DFT results

- YGaCO in R-3m: GGA-PBEsol bulk modulus 156 GPa